Calculated properties

Compound & System & Method & Remark & Result \\
\hline
uncovered (0001) face of ruthenium & band of the antisymmetric deformation of CH3 bonded to Pt (6 modes per cell) at the reacting site after the step Pt(MeCp)Me3 → C9H15Pt* + H* (Pt(MeCp)Me3 dissociates at a C-H bond of the ring's methyl), 1.0 nm² supercell & PBEsol & such values missed their lab check in r2SCAN+rVV10; the product may have lower forms & harmonic wavenumber (intensity-weighted mean) 1377 cm-1 \\
alpha-cristobalite SiO₂ (101) surface carrying 4.9 × 10¹⁴ single silanols/cm² & gain peak (mostly the O-H stretch of weakly hydrogen-bonded OH bonded to Si; the 2nd highest in wavenumber of 3 such) in the infrared difference spectrum (after less before, reacting groups only, field normal to the surface, 20 cm-1 line width) of the step Hf-O-H* + TiCl4 → Hf-O-TiCl3* + HCl (earlier: HfCl4 binds at O-H and loses Cl as HCl, then H2O replaces the grafted group's Cl with OH, releasing HCl (three times)), 1.6 nm² supercell & r2SCAN+rVV10 & such values missed their lab check in r2SCAN+rVV10; the product may have lower forms & harmonic wavenumber 3723 cm-1 \\
zincite (zinc oxide) & Cu–Li complex (Cu_{Zn}–Liᵢ), charge 0, Cs symmetry, local vibrational mode: the 2nd highest of 7 & r²SCAN & its lab check passed, but had no case like this & harmonic wavenumber 658 cm-1; harmonic wavenumber (⁶Li in place of ⁷Li at the defect's Li) 694 cm-1 \\
pristine GaN(101̄0) & band of the antisymmetric deformation of CH3 bonded to N (the higher in wavenumber of 2 such; 2 modes per cell) at the reacting site after the step SiMe3(NMe2) → SiMe3* + NMe2*, 1.0 nm² supercell & rev-vdW-DF2 & the product may have lower forms & harmonic wavenumber (intensity-weighted mean) 1450 cm-1 \\